{"formula": "Cd4BiTeSBr", "sg": "I-4m2", "xc": "PBEsol", "V/N [Å^3/atom]": 25}
{"formula": "Cs2OsO2F4", "sg": "C2/m", "case": "+1.2% strain applied along the [001] axis", "xc": "r²SCAN", "static k value": 7}